DFT results

r2SCAN meta-GGA run on Mo2Ta5, (0001)-oriented film, about 13 Å thick ({111} on the underlying cubic axes), with V for the outermost Ta (remark: doubtful) finished: workfunction = 3.72 eV
PBEsol+U run on ilmenite cadmium metastannate finished: calculated largest gap near E_F = 1.111 eV, calculated ε(lowest unoccupied) − ε(highest occupied) = 1.111 eV; vs measured: band gap = 3.07 eV (ilmenite)
r2SCAN meta-GGA run on CaPS3, neutral point defect V_{Ca} in a sheet, 40-atom cell finished: calculated largest gap near E_F = 3.099 eV, calculated ε(lowest unoccupied) − ε(highest occupied) = 0.040 eV
DFT-LDA run on RbCaSb (P4/nmm), (100) surface, 16.0 Å film finished: calculated band gap = 1.08 eV
r2SCAN+D3(BJ) run on Ag3Cl5F (Imm2) finished: ρ_calc = 4.207 g/cm^3, average nearest-neighbor distance ⟨d_NN⟩ = 2.324 Å, a = 6.134 Å, b lattice parameter = 10.60 Å, length of lattice vector c = 6.314 Å, average distance from F to its 2 nearest neighbors = 2.116 Å
r2SCAN meta-GGA run on tetragonal Ga3ZnPt4La2 (#115) finished: a = 4.278 Å, length of lattice vector c = 10.62 Å
r2SCAN meta-GGA run on orthorhombic BiSn2Ag (#63), (001) surface plane, 12.8 Å film (remark: doubtful) finished: electronic density of states near the Fermi level (within about 0.2 eV) = 0.425 states/eV per atom
HISS run on orthorhombic dicobalt nitride (#58) finished: calculated band gap = 0.00 eV
MACE-MPA-0 (machine-learned potential) run on cubic Cu4PdNb (#216), point defect Mo_{Nb}, 1 in 4 finished: energy of substitution = 1.34 eV
r2SCAN+D3(BJ) run on monoclinic GaIn7Te2Se6 (#6), point defect Br_{Se} (site 6 of 6), 1 in 12 finished: a = 7.065 Å, b lattice parameter = 4.125 Å, length of lattice vector c = 16.95 Å, average distance from the dopant site to its 3 nearest neighbors = 2.783 Å, relative variation of the volume per atom = 1.439 %
r2SCAN meta-GGA run on Ti3Fe2In (P4/mmm) finished: a = 2.915 Å, length of lattice vector c = 10.51 Å, ρ_calc = 6.881 g/cm^3, average nearest-neighbor distance ⟨d_NN⟩ = 2.604 Å, average distance from In to its 12 nearest neighbors = 3.022 Å
r2SCAN+SOC run on cubic InZnLaCa (#216), point defect Pb_{In}, 1 in 8 (remark: doubtful: it includes the strain energy of another functional's geometry) finished: energy of substitution = -0.28 eV
r2SCAN+rVV10 run on pyrite-type lead dioxide, (001) surface plane, 10.8 Å film finished: conduction band minimum below the vacuum level = 7.53 eV
optB88-vdW run on hexagonal Sn2CoLa6 (#189) finished: electronic density of states near the Fermi level (within about 0.4 eV) = 1.221 states/eV per atom
DFT-LDA run on tetragonal Sc4Y (#87), (110) surface plane, 5.2 Å film finished: electronic density of states near the Fermi level (within about 0.2 eV) = 2.685 states/eV per atom
HSE06 hybrid DFT run on BaAl2Se2Te2 (Cccm) finished: calculated largest gap near E_F = 2.911 eV, calculated ε(lowest unoccupied) − ε(highest occupied) = 2.911 eV